DFT results

With ωB97M-V//r2SCAN+rVV10, we obtain for the reaction Hf(HCOO)4* → Hf vacancy + Hf(HCOO)4(g) at a top Hf atom (originally bonded to 5 F and 1 O) on non-crystalline HfO₂ with 6.7 F atoms per square nanometre (1.19 nm² cell) (remark: not checked against measurements; a state may be metastable; one patch of a glass that a learned potential made; the surface is metastable, as it has a lower form) a ΔE_des of the etch product of 5.63 eV.
Calculations on the reaction AlH3* → Al vacancy + AlH3(g) at a top Al atom (originally bonded to 5 F) on AlF₃ in the amorphous phase (1.39 nm² cell) with rev-vdW-DF2//r2SCAN+rVV10 (remark: not checked against measurements; a state may be metastable; one site of one small amorphous model) yield a ΔE_des of the etch product of 2.90 eV.
Calculations on the reaction Al* + 3 F* → Al vacancy + AlF3(g) at a top Al atom (originally bonded to 2 O and 2 F) on non-crystalline Al₂O₃ with 7.2 F atoms per square nanometre (1.11 nm² cell) with HSE06-D3(BJ)//r2SCAN+rVV10 (remark: not checked against measurements; one patch of a glass that a learned potential made; the surface is metastable, as it has a lower form) yield a ΔE_des of the etch product of 3.21 eV.
With RPBE//r2SCAN+rVV10, we obtain for the reaction Zr(acac)2* + 2 F* → Zr vacancy + ZrF2(acac)2(g) at a top Zr atom (originally bonded to 6 F) on ZrF₄(1̄11) in the β phase (1.80 nm² cell) (remark: not checked against measurements) a ΔE_des of the etch product of -0.24 eV.